Calculated properties

Ni at the coincidence interface between Mo(110) and bilayer graphene (one solute per 1.12 nm² of interface, 16:22 surface-cell match, rotation angle 6.2°, graphene under -0.1% and -2.6% in-plane strain) was studied in RPBE+D4 (remark: the same calculation in r2SCAN missed its lab check; an idealized interface, with no sites tried inside the graphene; its dispersion energy is unsure; its electronic state is unsure), where its Rice-Wang strengthening potency per solute atom for solute remaining on graphene after fracture (negative for an embrittler) equals 4.11 eV.
Magnesium interstitial migration in iridium oxide in P42/mnm was studied in r²SCAN (remark: not checked against measurements; a structure wasn't relaxed in its final electronic state), where its highest saddle-point energy along the Mg diffusion path relative to bulk Mg equals -0.76 eV.
Within transition-state theory with Eckart tunneling on PBE0-D3(BJ)//ωB97X-D3(BJ), the gas-phase oxidative addition Ru(COD)(CO)2 + CH4 → RuH(CH3)(COD)(CO)2 (cod: 1,5-cyclooctadiene) (remark: the same calculation in ωB97M-V missed its lab check on rates; may be far slower at low pressure) is found to have a log10 k at 100 °C (high-pressure limit, k in cm³ molecule⁻¹ s⁻¹) of -22.5, a log10 k at 200 °C (high-pressure limit, k in cm³ molecule⁻¹ s⁻¹) of -20.6, a log10 k at 300 °C (high-pressure limit, k in cm³ molecule⁻¹ s⁻¹) of -19.4 and a log10 k at 400 °C (high-pressure limit, k in cm³ molecule⁻¹ s⁻¹) of -18.4.
Within optB88-vdW//rev-vdW-DF2, the reaction Ni(Me-amd)2* → Ni(CH3NC(CH3)NCH2)(Me-amd)* + H* on Al/Ni-terminated NiAl(110) precovered with 2.4 Me-amd per nm² (1.64 nm² cell, Me-amd: N,N'-dimethylacetamidinate) (remark: the same calculation in rev-vdW-DF2 missed its lab check on clean surfaces' barriers; any barrier to entering the layer is left out) is found to have an ETS − E(gas-phase reactant) of -0.51 eV.
An O atom (bonded to 1 In and 2 Zn; 1.66 Å from the defect) at interstitial H (charge -1; as a hydroxyl; nearest metals Zn at 2.3 Å, In at 2.5 Å, Zn at 2.5 Å, Zn at 2.7 Å and In at 3.0 Å) in amorphous In-Zn oxide (In:Zn = 1:1) was studied in r²SCAN (remark: such values missed their lab check; a learned potential made the glass; it may ionize in a larger cell; metals trap two of the electrons, and in HSE06 such forms are almost never as stable as charge +1; includes a lasting rearrangement of the glass; the sign means little, as η is near 1), where its NQCC C_Q for ¹⁷O equals -4.32 MHz and its EFG asymmetry parameter η equals 0.91.
The band of the C-H stretch of CH2 bonded to two Mo and N (the lower in wavenumber of 2 such; one mode per cell) at the reacting site after the step NMe2* → MeN=CH2* + H* (earlier: NMe2 is adsorbed alone) on Mo(110) with no preadsorbed species (lateral cell size 1.1 nm²) was studied in rev-vdW-DF2 (remark: the product may have lower forms), where its average interatomic distance in the bonds that stretch equals 1.164 angstrom.
aqueous Si-N scission with F⁻ as the etching species (SiF3-N(CH3)2 cluster for SiCN) (3 extra explicit H2O, [etchant] = 1 M, associative pathway) was studied in LC-ωPBE-D3(BJ)/SMD//B3LYP-D4 (remark: this method missed its lab check; the change with temperature is unreliable; rough, as its top isn't a saddle; ωB97M-V's Si-N barriers are far below those from measured etch rates), where its log10(k_Eyring/s⁻¹) per bond at 80 °C with 1 mol/L etchant equals 5.1.
An ordered monolayer of the alcohol C10H5F17O (R-OH → RO* + H*, R = 1H,1H,2H,2H-perfluorodecyl, H* on a surface anion) on bare GaN(10-10) (2.03 molecules per nm², 1 per cell) was studied in r2SCAN+rVV10 on rev-vdW-DF2 geometries (remark: this kind of calculation missed its lab check; such changes were mostly too negative), where its work function change upon coating (vacuum level shift, no band bending) equals 0.06 eV.
Within HSE, a defect pair of aluminum replacing hafnium and tantalum replacing hafnium in HZO in Pc (atomically ordered alloy, global-minimum geometry for each charge state q) (remark: the supercell may bias an open shell's anisotropy; not checked against measurements) is found to have a change in charged-state formation energy at EF = VBM, q = -1, hydrostatic ΔV/V = -1.5% of -82 meV, a change in charged-state formation energy at EF = VBM, q = -1, hydrostatic ΔV/V = +1.5% of 68 meV, a formation energy at +2% (001) biaxial strain relative to the unstrained crystal, charge state -1, Fermi level at the valence band maximum of 9 meV, a formation energy relative to the unstrained crystal at -1% strain under [100] uniaxial stress, charge -1, Fermi energy at the valence band edge of -23 meV and a formation energy relative to the unstrained crystal at +1% strain under [100] uniaxial stress, charge -1, Fermi energy at the valence band edge of 2 meV.
A Zn atom (bonded to 3 O; to 4 O without the defect; 3.59 Å from the defect) at interstitial H (charge -1; as a hydroxyl; nearest metals Ga at 2.3 Å, In at 2.7 Å, In at 2.8 Å, In at 3.1 Å and Ga at 3.2 Å) in amorphous In-Ga-Zn oxide (In:Ga:Zn = 2:3:1) was studied in LAK on r2SCAN geometries (remark: such values missed their lab check; a learned potential made the glass; it may ionize in a larger cell; metals trap two of the electrons, and in HSE06 such forms are almost never as stable as charge +1), where its nuclear quadrupole coupling constant C_Q of ⁶⁷Zn equals 52.4 MHz.
Within r2SCAN+rVV10, polar orthorhombic (Pca21) ZrO2 with Al on 3.12% of the cation sites and H on 1.56% of the anion sites (stress-free, one quasi-random Zr31AlO63H cell, single domain, axis 1 the long one and 3 along the polarization as counted from fluorite) (remark: not checked against measurements) is found to have a piezoelectric stress coefficient e33 of -1.82 C m⁻², a piezoelectric stress coefficient e31 of -1.75 C m⁻², a piezoelectric stress coefficient e32 of -1.93 C m⁻², a piezoelectric stress coefficient e15 of -0.28 C m⁻² and a piezoelectric stress coefficient e24 of 0.74 C m⁻².
Within r²SCAN, interstitial C in C in Fd-3m (charge -2, Cs symmetry, further mode above the host's phonon bands: the highest of 2, largest on a C with 4 C as neighbours) (remark: the structure may be metastable in r2SCAN) is found to have a harmonic frequency of 1432 1/cm.